amorphous In-Ga-O with In:Ga = 2:1, O atom (bonded to 3 In and 1 Ga; to 2 In and 1 Ga without the defect; 1.52 Å from the defect) at an O vacancy (charge +2; the missing O was bonded to 3 In and 1 Ga; nearest metals Ga at 1.8 Å, In at 2.1 Å, In at 2.1 Å, In at 2.6 Å and Ga at 3.8 Å) by DFT (r2SCAN) (remark: such values missed their lab check; a learned potential made the glass; includes a lasting rearrangement of the glass) → electric quadrupole coupling constant C_Q of the O-17 nucleus -2.44 MHz, ηQ 0.24
amorphous indium gallium zinc oxide with an atomic ratio of In:Ga:Zn = 5:1:3, O atom (bonded to 4 In at 2.02 to 2.23 Å), quenched, defect-free, sample ID 5 by DFT (r2SCAN) (remark: such values missed their lab check; a learned potential made the glass) → electric quadrupole coupling constant C_Q of the O-17 nucleus -2.30 MHz, ηQ 0.44
amorphous In-Ga-Zn oxide (In:Ga:Zn = 2:1:2), O atom (bonded to 3 In and 1 Zn; 2.92 Å from the defect) at an O vacancy (charge 0; the missing O was bonded to 2 In and 1 Zn; nearest metals In at 1.7 Å, In at 1.9 Å, Zn at 2.0 Å, Zn at 2.9 Å and Ga at 3.6 Å) by HSE06 on r²SCAN geometries (remark: such values missed their lab check; a learned potential made the glass) → electric quadrupole coupling constant C_Q of the O-17 nucleus -1.41 MHz
amorphous In-Ga-Zn oxide (In:Ga:Zn = 2:3:1), O atom (bonded to 3 Ga; 3.59 Å from the defect) at an O vacancy holding two H (charge 0; as two H on metals; the missing O was bonded to 2 In and 2 Ga; nearest metals Ga at 2.2 Å, In at 2.3 Å, In at 2.4 Å, Ga at 2.5 Å and In at 3.4 Å) by DFT (r2SCAN) (remark: such values missed their lab check; a learned potential made the glass) → electric quadrupole coupling constant C_Q of the O-17 nucleus 4.57 MHz, ηQ 0.56
amorphous In-Zn oxide (In:Zn = 1:3), O atom (bonded to 2 In and 2 Zn; 3.10 Å from the defect) at interstitial H (charge +1; as a hydroxyl; nearest metals Zn at 2.3 Å, Zn at 2.5 Å, In at 2.8 Å, In at 2.8 Å and In at 3.0 Å) by DFT (r2SCAN) (remark: such values missed their lab check; a learned potential made the glass; includes a lasting rearrangement of the glass) → electric quadrupole coupling constant C_Q of the O-17 nucleus 3.41 MHz, ηQ 0.42
amorphous In-Zn-O with In:Zn = 1:5, O atom (neighbours Zn at 2.00 Å (which has 5 O), Zn at 2.01 Å (4 O), Zn at 2.11 Å (5 O), Zn at 2.12 Å (4 O), In at 2.24 Å (6 O); 3.9 Å from the defect) at interstitial H (charge -1; as H on metal; nearest metals Zn at 1.6 Å, Zn at 1.7 Å, Zn at 2.9 Å, Zn at 3.2 Å and Zn at 3.2 Å) by LAK on r²SCAN geometries (remark: such values missed their lab check; a learned potential made the glass; usually not the lowest form at this charge; includes a lasting rearrangement of the glass; the sign means little, as η is near 1) → electric quadrupole coupling constant C_Q of the O-17 nucleus -2.19 MHz, ηQ 0.92
melt-quenched amorphous InGaZnO₄ (quench rate 3 K/ps), O atom (bonded to 2 In and 2 Ga; to 2 In and 1 Ga without the defect; 3.41 Å from the defect) at an O vacancy with one H 4.4 Å away (charge +1; as H on metal; the missing O was bonded to 2 Ga and 1 Zn; the metals nearest to the vacant site are Ga at 1.8 Å, Ga at 2.0 Å, Zn at 2.7 Å, Zn at 2.9 Å and Zn at 3.2 Å) by DFT (r2SCAN) (remark: such values missed their lab check; a learned potential made the glass) → electric quadrupole coupling constant C_Q of the O-17 nucleus -2.32 MHz, ηQ 0.79
amorphous Ga-Zn-O with Ga:Zn = 1:2, O atom (bonded to 1 Ga and 3 Zn; 3.27 Å from the defect) at an O vacancy holding two H (charge +2; as one H on metal and a hydroxyl; the missing O was bonded to 2 Ga and 1 Zn; nearest metals Ga at 1.9 Å, Ga at 1.9 Å, Ga at 2.9 Å, Zn at 3.0 Å and Zn at 3.3 Å) by LAK on r²SCAN geometries (remark: such values missed their lab check; a learned potential made the glass) → electric quadrupole coupling constant C_Q of the O-17 nucleus 1.45 MHz
amorphous indium gallium zinc oxide with an atomic ratio of In:Ga:Zn = 1:1:2, O atom (bonded to 3 In and 1 Zn; 3.97 Å from the defect) at interstitial H (charge -1; as H on metal; nearest metals Ga at 1.7 Å, In at 1.9 Å, Zn at 2.8 Å, Zn at 2.9 Å and Zn at 3.2 Å) by DFT (r2SCAN) (remark: such values missed their lab check; a learned potential made the glass; usually not the lowest form at this charge) → electric quadrupole coupling constant C_Q of the O-17 nucleus -1.87 MHz, ηQ 0.81
amorphous Ga-Zn-O with Ga:Zn = 1:1, O atom (bonded to 2 Ga and 2 Zn; 3.92 Å from the defect) at an O vacancy holding two H (charge 0; as two H on metals; the missing O was bonded to 2 Ga and 1 Zn; nearest metals Ga at 1.8 Å, Ga at 1.9 Å, Zn at 2.4 Å, Zn at 2.6 Å and Ga at 3.4 Å) by DFT (r2SCAN) (remark: such values missed their lab check; a learned potential made the glass; includes a lasting rearrangement of the glass; the sign means little, as η is near 1) → electric quadrupole coupling constant C_Q of the O-17 nucleus -2.87 MHz, ηQ 0.98
amorphous In-Ga-O with In:Ga = 1:5, O atom (bonded to 3 Ga at 1.85 to 1.99 Å), quenched, defect-free, sample ID 5 by DFT (r2SCAN) (remark: such values missed their lab check; a learned potential made the glass) → electric quadrupole coupling constant C_Q of the O-17 nucleus 5.57 MHz, ηQ 0.32
amorphous In-Ga oxide (In:Ga = 3:1), O atom (bonded to 4 In; 3.43 Å from the defect) at two interstitial H from a split H2 (charge 0; as one H on metal and a hydroxyl; the metals nearest to either H are In at 1.9 Å, In at 2.4 Å, Ga at 2.4 Å, In at 2.5 Å and In at 2.9 Å) by LAK on r²SCAN geometries (remark: such values missed their lab check; a learned potential made the glass) → electric quadrupole coupling constant C_Q of the O-17 nucleus -2.95 MHz
amorphous Ga-Zn-O with Ga:Zn = 1:5, O atom (neighbours Ga at 1.87 Å (which has 4 O), Zn at 1.91 Å (4 O), Zn at 2.02 Å (5 O); 2.56 Å from the defect) at an O vacancy with one H 2.5 Å away (charge -1; as H on metal; the missing O was bonded to 1 Ga and 3 Zn; the metals nearest to the vacant site are Ga at 1.6 Å, Zn at 1.6 Å, Zn at 1.7 Å, Zn at 2.5 Å and Ga at 3.2 Å) by HSE06 on r²SCAN geometries (remark: such values missed their lab check; a learned potential made the glass; metals trap two of the electrons, and in HSE06 such forms are almost never as stable as charge +1) → electric quadrupole coupling constant C_Q of the O-17 nucleus 5.62 MHz, ηQ 0.57
Ga₂O₃ in the amorphous state, O atom (bonded to 3 Ga; 3.01 Å from the defect) at interstitial H (charge -1; as H on metal; nearest metals Ga at 1.6 Å, Ga at 2.8 Å, Ga at 2.9 Å, Ga at 3.0 Å and Ga at 3.2 Å) by DFT (r2SCAN) (remark: such values missed their lab check; a learned potential made the glass; usually not the lowest form at this charge) → electric quadrupole coupling constant C_Q of the O-17 nucleus 4.56 MHz, ηQ 0.59
amorphous Ga-Zn-O with Ga:Zn = 5:1, O atom (bonded to 3 Ga; 3.36 Å from the defect) at interstitial H (charge -1; as a hydroxyl; nearest metals Ga at 2.4 Å, Ga at 2.5 Å, Ga at 2.5 Å, Ga at 2.7 Å and Ga at 2.9 Å) by DFT (r2SCAN) (remark: such values missed their lab check; a learned potential made the glass; metals trap two of the electrons; includes a lasting rearrangement of the glass) → electric quadrupole coupling constant C_Q of the O-17 nucleus 5.34 MHz, ηQ 0.28
In₂O₃ in the amorphous state, O atom (bonded to 4 In; 2.85 Å from the defect) at interstitial H (charge +1; as a hydroxyl; nearest metals In at 2.5 Å, In at 2.6 Å, In at 2.7 Å, In at 2.8 Å and In at 2.9 Å) by DFT (r2SCAN) (remark: such values missed their lab check; a learned potential made the glass) → electric quadrupole coupling constant C_Q of the O-17 nucleus -0.51 MHz, ηQ 0.13
amorphous In-Zn-O with In:Zn = 2:1, O atom (bonded to 3 In and 1 Zn; 3.72 Å from the defect) at an O vacancy with one H 2.8 Å away (charge -1; as H on metal; the missing O was bonded to 3 In; the metals nearest to the vacant site are In at 1.4 Å, Zn at 2.0 Å, Zn at 2.4 Å, In at 2.5 Å and Zn at 3.2 Å) by HSE06 on r²SCAN geometries (remark: such values missed their lab check; a learned potential made the glass; the structure isn't a minimum in HSE06; it may ionize in a larger cell; metals trap two of the electrons, and in HSE06 such forms are almost never as stable as charge +1) → electric quadrupole coupling constant C_Q of the O-17 nucleus -2.43 MHz
amorphous indium gallium zinc oxide with an atomic ratio of In:Ga:Zn = 2:1:3, O atom (bonded to 1 In, 1 Ga and 2 Zn; to 1 In, 1 Ga and 3 Zn without the defect; 3.12 Å from the defect) at an O vacancy holding two H (charge +2; as one H on metal and a hydroxyl; the missing O was bonded to 2 In and 2 Zn; nearest metals In at 2.1 Å, In at 2.2 Å, Zn at 2.6 Å, Zn at 3.1 Å and Zn at 3.2 Å) by DFT (r2SCAN) (remark: such values missed their lab check; a learned potential made the glass) → electric quadrupole coupling constant C_Q of the O-17 nucleus 0.64 MHz, ηQ 0.77
amorphous indium gallium zinc oxide with an atomic ratio of In:Ga:Zn = 3:2:1, O atom (bonded to 2 In and 1 Ga at 1.80 to 2.16 Å), quenched, defect-free, sample ID 6 by DFT (r2SCAN) (remark: such values missed their lab check; a learned potential made the glass) → electric quadrupole coupling constant C_Q of the O-17 nucleus 5.13 MHz, ηQ 0.42
amorphous indium gallium zinc oxide with an atomic ratio of In:Ga:Zn = 1:4:1, O atom (bonded to 1 In and 2 Ga at 1.85 to 2.09 Å), quenched, defect-free, sample ID 8 by DFT (r2SCAN) (remark: such values missed their lab check; a learned potential made the glass) → electric quadrupole coupling constant C_Q of the O-17 nucleus 5.57 MHz, ηQ 0.67
amorphous indium gallium zinc oxide with an atomic ratio of In:Ga:Zn = 1:2:1, O atom (bonded to 2 In and 1 Ga; 3.80 Å from the defect) at an O vacancy with one H 3.9 Å away (charge -1; as H on metal; the missing O was bonded to 1 In, 2 Ga and 1 Zn; the metals nearest to the vacant site are Ga at 1.8 Å, In at 2.0 Å, In at 2.2 Å, Zn at 2.5 Å and In at 3.2 Å) by LAK on r²SCAN geometries (remark: such values missed their lab check; a learned potential made the glass; the structure isn't a minimum in HSE06; metals trap two of the electrons, and in HSE06 such forms are almost never as stable as charge +1) → electric quadrupole coupling constant C_Q of the O-17 nucleus 3.92 MHz
amorphous indium gallium zinc oxide with an atomic ratio of In:Ga:Zn = 3:1:1, O atom (bonded to 2 In and 2 Ga; 3.60 Å from the defect) at an O vacancy with one H 2.2 Å away (charge -1; as H on metal; the missing O was bonded to 2 In and 1 Zn; the metals nearest to the vacant site are In at 1.6 Å, Zn at 1.7 Å, In at 2.4 Å, Ga at 3.3 Å and In at 3.5 Å) by LAK on r²SCAN geometries (remark: such values missed their lab check; a learned potential made the glass; it may ionize in a larger cell; metals trap two of the electrons, and in HSE06 such forms are almost never as stable as charge +1; the sign means little, as η is near 1) → electric quadrupole coupling constant C_Q of the O-17 nucleus 1.62 MHz
amorphous indium gallium zinc oxide with an atomic ratio of In:Ga:Zn = 10:1:1, O atom (bonded to 2 In, 1 Ga and 1 Zn at 1.91 to 2.32 Å), quenched, defect-free, sample ID 7 by HSE06 on r²SCAN geometries (remark: such values missed their lab check; a learned potential made the glass) → electric quadrupole coupling constant C_Q of the O-17 nucleus -2.50 MHz
amorphous In-Ga-O with In:Ga = 1:2, O atom (bonded to 2 In and 2 Ga; 2.89 Å from the defect) at interstitial H (charge +1; as a hydroxyl; nearest metals Ga at 2.3 Å, In at 2.4 Å, In at 2.6 Å, Ga at 2.7 Å and In at 2.9 Å) by HSE06 on r²SCAN geometries (remark: such values missed their lab check; a learned potential made the glass) → electric quadrupole coupling constant C_Q of the O-17 nucleus 2.26 MHz